crystal; symmetry; method; result; expt.
schreibersite (Fe2NiP); -; DFT (PBE); "mass per unit volume 7.57 g/cc; E_hull (compound itself excluded from the hull) -1 meV atom⁻¹; crystal binding energy relative to isolated atoms 4.91 eV atom⁻¹; density of states at the Fermi level 0.72 per eV per atom"; -
La4Cr4O11; Pm; r2SCAN+U; "mass per unit volume 6.62 g/cc; E_hull (compound itself excluded from the hull) 64 meV atom⁻¹"; -
Ba3FeO5; I4/mcm; r2SCAN meta-GGA; "mass per unit volume 5.86 g/cc; E_hull (compound itself excluded from the hull) 9 meV atom⁻¹; crystal binding energy relative to isolated atoms 5.28 eV atom⁻¹"; -
Pd7Pb; P4/mmm; DFT (PBE); "mass per unit volume 12.13 g/cc; crystal binding energy relative to isolated atoms 3.74 eV atom⁻¹; density of states at the Fermi level 1.14 per eV per atom"; -
Nb2O5 (niobium(V) oxide); Cmm2; r2SCAN meta-GGA; "mass per unit volume 4.50 g/cc; E_hull (compound itself excluded from the hull) 17 meV atom⁻¹; crystal binding energy relative to isolated atoms 6.74 eV atom⁻¹"; Nb2O5 (phase not stated): density = 4.55 g/cm³, cohesive energy = 6.85 eV per atom (atomization enthalpy at 298 K, from measured heats, thermochemical cycle)
Ce2Rh3Ga; R-3m; r2SCAN meta-GGA; "mass per unit volume 10.10 g/cc; crystal binding energy relative to isolated atoms 5.40 eV atom⁻¹; density of states at the Fermi level 0.88 per eV per atom"; -
SrBi2O4Cl; P4/mmm; r2SCAN+rVV10; "mass per unit volume 7.12 g/cc; E_hull (compound itself excluded from the hull) 144 meV atom⁻¹; crystal binding energy relative to isolated atoms 4.21 eV atom⁻¹; density of states at the Fermi level 0.57 per eV per atom"; -
BaCaBe4P4; Cmmm; r2SCAN meta-GGA; "mass per unit volume 3.30 g/cc; E_hull (compound itself excluded from the hull) 52 meV atom⁻¹; crystal binding energy relative to isolated atoms 4.09 eV atom⁻¹"; -
SrAlSn; P3m1; r2SCAN meta-GGA; "mass per unit volume 4.42 g/cc; E_hull (compound itself excluded from the hull) 17 meV atom⁻¹; crystal binding energy relative to isolated atoms 3.40 eV atom⁻¹; density of states at the Fermi level 0.24 per eV per atom"; -
Li2CaH4; Cmcm; r2SCAN meta-GGA; "mass per unit volume 1.34 g/cc; E_hull (compound itself excluded from the hull) 63 meV atom⁻¹; crystal binding energy relative to isolated atoms 2.58 eV atom⁻¹"; -
PbTiMoO6; P3; r2SCAN meta-GGA; "mass per unit volume 5.94 g/cc; E_hull (compound itself excluded from the hull) 58 meV atom⁻¹; crystal binding energy relative to isolated atoms 5.72 eV atom⁻¹"; -
MnPdGe; P-62m; r2SCAN meta-GGA; "mass per unit volume 8.42 g/cc; E_hull (compound itself excluded from the hull) -28 meV atom⁻¹; crystal binding energy relative to isolated atoms 4.14 eV atom⁻¹; density of states at the Fermi level 0.41 per eV per atom"; -